Calculated properties

Crystal  Case  Method  Remark  Result
non-crystalline In–Ga–Zn oxide with [In]:[Ga]:[Zn] = 1:3:6  O atom (bonded to 1 In, 1 Ga and 1 Zn at 1.86 to 2.12 Å), no defects, quench #1  r2SCAN with semicore states  such values missed their lab check; a learned potential made the glass  ¹⁷O C_Q 5.11 MHz
amorphous InGaZnO<sub>4</sub> cooled from the melt at 270 K/ps  O atom (bonded to 3 In and 1 Zn at 1.95 to 2.24 Å), no defects, quench #3  HSE06 on r2SCAN geometries  such values missed their lab check; a learned potential made the glass  ¹⁷O C_Q 1.80 MHz
a-In-Ga-O (cation ratio In:Ga = 1:1)  O atom (bonded to 1 In and 2 Ga at 1.84 to 2.09 Å), no defects, quench #4  LAK on r2SCAN geometries  such values missed their lab check; a learned potential made the glass  ¹⁷O C_Q 5.34 MHz
non-crystalline In–Ga–Zn oxide with [In]:[Ga]:[Zn] = 4:1:1  O atom (bonded to 2 In and 2 Zn; 2.66 Å from the defect) at an O vacancy holding one H (charge +1; as H on metal; the missing O was bonded to 2 In, 1 Ga and 1 Zn; nearest metals Ga at 2.0 Å, Zn at 2.2 Å, In at 2.4 Å, In at 2.6 Å and In at 2.8 Å)  LAK on r2SCAN geometries  such values missed their lab check; a learned potential made the glass  ¹⁷O C_Q 2.76 MHz
amorphous In-Ga-Zn oxide (In:Ga:Zn = 4:2:3)  O atom (bonded to 1 Ga and 3 Zn at 1.90 to 2.14 Å), defect-free, quenched sample 1  r2SCAN with semicore states  such values missed their lab check; a learned potential made the glass  ¹⁷O C_Q 3.60 MHz
In<sub>2</sub>O<sub>3</sub> (amorphous)  O atom (bonded to 4 In; 3.07 Å from the defect) at interstitial H (charge -1; as H on metal; nearest metals In at 1.8 Å, In at 2.0 Å, In at 2.8 Å, In at 3.2 Å and In at 3.3 Å)  r2SCAN  such values missed their lab check; a learned potential made the glass; usually not the lowest form at this charge  ¹⁷O C_Q 3.11 MHz; asymmetry η<sub>Q</sub> of the quadrupole coupling tensor 0.67
a-In-Zn-O (cation ratio In:Zn = 1:1)  O atom (bonded to 3 In and 1 Zn at 2.10 to 2.28 Å) (the lower in coupling of 2 such), no defects, quench #1  r2SCAN with semicore states  such values missed their lab check; a learned potential made the glass; the sign means little, as η is near 1  ¹⁷O C_Q -2.19 MHz
non-crystalline In–Ga–Zn oxide with [In]:[Ga]:[Zn] = 1:1:2  O atom (bonded to 1 Ga and 2 Zn; to 1 Ga and 3 Zn without the defect; 3.43 Å from the defect) at an O vacancy (charge 0; the missing O was bonded to 1 In, 1 Ga and 2 Zn; nearest metals Zn at 1.6 Å, In at 1.9 Å, Zn at 2.3 Å, Ga at 2.5 Å and Zn at 3.2 Å)  r2SCAN  such values missed their lab check; a learned potential made the glass; it may ionize in a larger cell; includes a lasting rearrangement of the glass  ¹⁷O C_Q 4.13 MHz; asymmetry η<sub>Q</sub> of the quadrupole coupling tensor 0.48
non-crystalline In–Ga–Zn oxide with [In]:[Ga]:[Zn] = 5:1:6  O atom (bonded to 3 In and 1 Zn; 3.88 Å from the defect) at interstitial H (charge -1; as H on metal; nearest metals In at 1.9 Å, Zn at 1.9 Å, Zn at 2.4 Å, In at 2.5 Å and Ga at 3.2 Å)  HSE06 on r2SCAN geometries  such values missed their lab check; a learned potential made the glass; usually not the lowest form at this charge  ¹⁷O C_Q -1.77 MHz
non-crystalline In–Ga–Zn oxide with [In]:[Ga]:[Zn] = 3:1:2  O atom (bonded to 2 In and 1 Ga at 1.85 to 2.13 Å), no defects, quench #4  LAK on r2SCAN geometries  such values missed their lab check; a learned potential made the glass  ¹⁷O C_Q 3.90 MHz
amorphous In-Zn oxide (In:Zn = 1:2)  O atom (bonded to 2 In and 2 Zn at 1.92 to 2.20 Å), defect-free, quenched sample 2  LAK on r2SCAN geometries  such values missed their lab check; a learned potential made the glass  ¹⁷O C_Q -3.67 MHz
amorphous Ga-Zn oxide (Ga:Zn = 5:1)  O atom (bonded to 3 Ga; 3.51 Å from the defect) at interstitial H (charge +1; as a hydroxyl; nearest metals Ga at 2.4 Å, Zn at 2.4 Å, Ga at 2.6 Å, Ga at 3.1 Å and Ga at 3.2 Å)  HSE06 on r2SCAN geometries  such values missed their lab check; a learned potential made the glass  ¹⁷O C_Q 5.38 MHz
non-crystalline In–Ga–Zn oxide with [In]:[Ga]:[Zn] = 2:3:1  O atom (bonded to 3 Ga; 2.87 Å from the defect) at interstitial H (charge +1; as a hydroxyl; nearest metals Ga at 2.6 Å, In at 2.6 Å, Ga at 2.7 Å, In at 2.8 Å and In at 3.0 Å)  HSE06 on r2SCAN geometries  such values missed their lab check; a learned potential made the glass  ¹⁷O C_Q 4.95 MHz
non-crystalline In–Ga–Zn oxide with [In]:[Ga]:[Zn] = 1:1:4  O atom (bonded to 4 Zn; to 3 Zn without the defect; 2.82 Å from the defect) at an O vacancy holding one H (charge -1; as H on metal; the missing O was bonded to 1 In and 3 Zn; nearest metals Zn at 1.6 Å, Zn at 1.8 Å, In at 2.0 Å, Zn at 2.1 Å and Zn at 3.5 Å)  HSE06 on r2SCAN geometries  such values missed their lab check; a learned potential made the glass; it may ionize in a larger cell; metals trap two of the electrons, and in HSE06 such forms are almost never as stable as charge +1  ¹⁷O C_Q 2.37 MHz
a-In-Zn-O (cation ratio In:Zn = 1:3)  O atom (neighbours Zn at 2.00 Å (which has 5 O), In at 2.03 Å (5 O), In at 2.05 Å (4 O); 2.31 Å from the defect) at an O vacancy (charge +2; the missing O was bonded to 2 In and 2 Zn; nearest metals In at 2.1 Å, Zn at 2.6 Å, Zn at 2.6 Å, In at 2.7 Å and Zn at 3.2 Å)  LAK on r2SCAN geometries  such values missed their lab check; a learned potential made the glass; includes a lasting rearrangement of the glass  ¹⁷O C_Q 2.32 MHz; asymmetry η<sub>Q</sub> of the quadrupole coupling tensor 0.65
non-crystalline In–Ga–Zn oxide with [In]:[Ga]:[Zn] = 2:1:1  O atom (bonded to 1 In, 1 Ga and 2 Zn; 3.81 Å from the defect) at an O vacancy holding two H (charge +2; as one H on metal and a hydroxyl; the missing O was bonded to 1 In, 1 Ga and 1 Zn; nearest metals Ga at 1.8 Å, Zn at 2.1 Å, In at 2.1 Å, Ga at 3.0 Å and Zn at 3.6 Å)  r2SCAN  such values missed their lab check; a learned potential made the glass; includes a lasting rearrangement of the glass  ¹⁷O C_Q 3.06 MHz; asymmetry η<sub>Q</sub> of the quadrupole coupling tensor 0.88
non-crystalline In–Ga–Zn oxide with [In]:[Ga]:[Zn] = 2:1:2  O atom (bonded to 2 Ga and 1 Zn at 1.87 to 2.05 Å), no defects, quench #2  LAK on r2SCAN geometries  such values missed their lab check; a learned potential made the glass  ¹⁷O C_Q 4.12 MHz
non-crystalline In–Ga–Zn oxide with [In]:[Ga]:[Zn] = 3:1:1  O atom (bonded to 2 In and 1 Ga; 3.63 Å from the defect) at an O vacancy (charge +2; the missing O was bonded to 2 In and 1 Ga; nearest metals Ga at 1.9 Å, In at 2.2 Å, In at 2.2 Å, In at 3.4 Å and In at 3.8 Å)  HSE06 on r2SCAN geometries  such values missed their lab check; a learned potential made the glass; includes a lasting rearrangement of the glass  ¹⁷O C_Q 5.29 MHz
a-In-Zn-O (cation ratio In:Zn = 5:1)  O atom (bonded to 4 In; 3.99 Å from the defect) at an O vacancy (charge 0; the missing O was bonded to 4 In; nearest metals In at 2.0 Å, In at 2.1 Å, In at 2.3 Å, In at 2.4 Å and In at 3.5 Å)  HSE06 on r2SCAN geometries  such values missed their lab check; a learned potential made the glass; it may ionize in a larger cell  ¹⁷O C_Q -0.98 MHz
a-In-Ga-O (cation ratio In:Ga = 2:1)  O atom (bonded to 3 In and 1 Ga at 1.83 to 2.60 Å) (the lower in coupling of 2 such), no defects, quench #2  HSE06 on r2SCAN geometries  such values missed their lab check; a learned potential made the glass  ¹⁷O C_Q -4.08 MHz
a-In-Ga-O (cation ratio In:Ga = 3:1)  O atom (bonded to 2 In and 1 Ga; 3.12 Å from the defect) at an O vacancy (charge +2; the missing O was bonded to 3 In; nearest metals In at 2.3 Å, In at 2.5 Å, In at 2.6 Å, In at 2.6 Å and Ga at 3.5 Å)  r2SCAN  such values missed their lab check; a learned potential made the glass; the sign means little, as η is near 1  ¹⁷O C_Q 4.72 MHz; asymmetry η<sub>Q</sub> of the quadrupole coupling tensor 0.98
a-Ga-Zn-O (cation ratio Ga:Zn = 2:1)  O atom (bonded to 1 Ga and 3 Zn; 3.32 Å from the defect) at an O vacancy (charge 0; the missing O was bonded to 1 Ga and 2 Zn; nearest metals Zn at 1.3 Å, Ga at 1.8 Å, Zn at 2.8 Å, Ga at 3.0 Å and Zn at 3.1 Å)  r2SCAN  such values missed their lab check; a learned potential made the glass; includes a lasting rearrangement of the glass  ¹⁷O C_Q 1.49 MHz; asymmetry η<sub>Q</sub> of the quadrupole coupling tensor 0.56